RPBE//rev-vdW-DF2 predicts that the decomposition of chemisorbed or physisorbed SiHCl2 to surface-bound SiCl2 and H on Si/Ti-terminated Ti5Si3(0001) (remark: not checked against measurements; the program warned about an electronic state; its magnetic state may differ from rev-vdW-DF2's) has a reaction energy with each species adsorbed separately of -0.89 eV.
harmonic transition-state theory on optB88-vdW//rev-vdW-DF2 predicts that Sc(CH3C(CH2)CH3)I2(ad) → ScI2(ad) + CH3C(CH2)CH3(ad) on Al3Sc(111) (Al/Sc termination) (remark: the same calculation in rev-vdW-DF2 missed its lab check on barriers) has a log10(k1/s⁻¹), forward step, T = 200 °C of 3.8, a log10(k1/s⁻¹), forward step, T = 300 °C of 5.2, a log10(k1/s⁻¹), forward step, T = 400 °C of 6.1 and a log10 of the reverse reaction rate per site in s⁻¹ at unit coverages and 300 °C of 8.7.
RPBE on rescaled PBEsol geometries predicts that the densely packed, square-faceted A step on the (111) facet of CoSi2 (cobalt disilicide) (fluorite structure, unreconstructed, terrace ending in a whole Si-Co-Si layer, one layer high, from the vicinal (223) surface with terraces 15.2 Å wide, second lowest-energy edge termination in PBEsol at midway chemical potentials, whose least coordinated atom is Si with 5 neighbours, stoichiometric) (remark: the same calculation in r2SCAN+rVV10 missed its lab check) has a formation energy per step-edge period of 984 meV and a formation energy per unit length of step edge of 258.4 meV/Å.
GGA-PBEsol predicts that a 4-atom Ir cluster on monolayer MoSe2 (lowest form found, unreacted with the surface) (remark: the same calculation in r2SCAN+rVV10 missed its lab check; rests on an intact structure that is metastable against reacting with the surface) has an energy per atom to break the cluster up completely into isolated adatoms on the surface of 1.37 eV, an energy to remove one atom from the cluster as an isolated adatom of 2.34 eV and a ΔE of fission into supported clusters of size 2 and 2 of 4.29 eV.
GGA-PBEsol gives molybdenum incorporated on the boron sublattice in zinc-blende boron nitride (charge +1, 2 unpaired electrons) (remark: from a small supercell, whose images affect the defect strongly) a nearest-neighbor Mo–N distance (4 N atoms) of 1.85 angstrom and a spring constant along the Mo–N axis for each of the 4 nearest N atoms of 26.3 eV/Å².
r2SCAN+rVV10 predicts that a wurtzite AlN (0001) film sandwiched between short-circuited LaO-terminated LaNiO3(001) electrodes (8 cation planes thick, cubic perovskite LaNiO3 strained to fit the film, abrupt single-domain model) (remark: not checked against measurements) has a principal strain ε_min of the electrode constrained to the film lattice (negative if compressive) of -3.7 % and a major principal strain imposed on the electrode to fit the film (positive in tension) of 0.1 %.
r2SCAN+rVV10//rev-vdW-DF2 gives CHCHCHCHCCH adsorbed on Si-terminated PtSi(011) (axes b < a < c) (remark: the same calculation in rev-vdW-DF2 missed its lab check) a formation energy with CH4(g) and H2(g) as reference states of 7.18 eV.
transition-state theory on r2SCAN+rVV10 gives the reaction [C4H12NSi]H* + MoCl5 → [C4H12NSi]MoCl4* + HCl at a full inhibitor layer of bis(dimethylamino)dimethylsilane (bound by SiMe2(NMe2)2 + 2 H* → SiC4H13N* + C2H7N; 2.0 per nm²) on W native oxide, modeled as a-WO3 with 4.1 OH/nm² (1.46 nm² cell, gas at 10 Pa) (remark: not checked against measurements; a product has no bond to the surface, and might desorb; one patch of a glass that a learned potential made; other bonds change too; the reference layer relaxed to a lower form; with estimated vibrations) a log10(k_rev/s⁻¹) at 400 °C of 6.7, an Arrhenius-form activation energy for release of the gaseous product from the surface at 400 °C of 0.46 eV, a lg(A/s⁻¹), desorption of the gaseous product, T = 400 °C of 14.8 and a log10 of the rate coefficient for desorption of the gaseous product in s⁻¹ at 400 °C of 11.3.
PBEsol (partly with r2SCAN force constants) + T-matrix gives rhenium incorporated on the silicon sublattice in zinc-blende GeSi (F-43m) (ordered model, charge -1) (remark: not checked against measurements; the real, disordered material conducts heat much less well) a resonance frequency for phonon scattering of 1.8 THz.
transition-state theory on r2SCAN+rVV10 gives the reaction O-Si(nPr)(OMe)2* + H → O-Si(nPr)(OMe)* + MeOH (ligand's removal by a hydrogen atom; following O-H* + Si(nPr)(OMe)3 → O-Si(nPr)(OMe)2* + MeOH; the grafted Si is bonded to one O of the surface) on α-cristobalite SiO2(101) surface with a single-silanol density of 4.9 nm⁻² (1.63 nm² cell) (remark: not checked against measurements) a base-10 logarithm of the per-site rate (s⁻¹, per free site) of barrier crossing from the gas at 1 Torr and 100 °C of -11.7, a base-10 logarithm of the per-site rate (s⁻¹, per free site) of barrier crossing from the gas at 1 Torr and 200 °C of -8.1, a base-10 logarithm of the per-site rate (s⁻¹, per free site) of barrier crossing from the gas at 1 Torr and 300 °C of -5.8 and a base-10 logarithm of the per-site rate (s⁻¹, per free site) of barrier crossing from the gas at 1 Torr and 400 °C of -4.2.
ωB97M-V without VV10//ωB97X-D3(BJ) predicts that gaseous GaClBr2 (name: dibromochlorogallium) has a net dipole moment of 0.36 D.
r2SCAN+rVV10 gives a cubic ZnO (100) slab model (rock salt, Fm-3m, 6 cation layers, no substrate) (bare) (remark: not checked against measurements) an avg. bond length (cation layer no. 1 from the surface, top/bottom avg.) of 2.125 angstrom, an avg. bond length (cation layer no. 2 from the surface, top/bottom avg.) of 2.132 angstrom and an avg. bond length (cation layer no. 3 from the surface, top/bottom avg.) of 2.129 angstrom.
r2SCAN-D4//ωB97X-D3(BJ) predicts that gaseous Ni(CO)3(OH2) (name: aquatricarbonylnickel) (remark: not checked against measurements; the double hybrid and the other functionals disagree) has a vertical ionization energy of 8.25 eV and an adiabatic IE of 7.83 eV.
scalar-relativistic LDA gives an isolated C⁰–Ba⁰ atom pair (lowest electronic state found, relative to the separate atoms) (remark: not checked against measurements) an E_int at R = 1 Å of 59.68 eV, an E_int at R = 1.1 Å of 35.90 eV, an E_int at R = 1.2 Å of 20.84 eV, an E_int at R = 1.3 Å of 11.48 eV, an E_int at R = 1.4 Å of 5.654 eV and an E_int at R = 1.5 Å of 1.992 eV.
B2GP-PLYP-D3(BJ)//ωB97X-D3(BJ) predicts that the gas-phase dissociative ionization e⁻ + YCl2(NEtMe) → YCl(NEtMe)⁺ (rearranged) + Cl + 2 e⁻ (remark: not checked against measurements) has a thermodynamic threshold (T = 0 K) of 10.92 eV.
harmonic transition-state theory on optB88-vdW//rev-vdW-DF2 gives the bond scission of adsorbed Al(CH3)F that gives AlF* and CH3* on the Al-terminated (100) surface of RuAl (remark: the same calculation in rev-vdW-DF2 missed its lab check on barriers) a log10(k1/s⁻¹), forward step, T = 200 °C of 7.0, a log10(k1/s⁻¹), forward step, T = 300 °C of 8.0, a log10(k1/s⁻¹), forward step, T = 400 °C of 8.7 and a log10 of the reverse reaction rate per site in s⁻¹ at unit coverages and 300 °C of 10.6.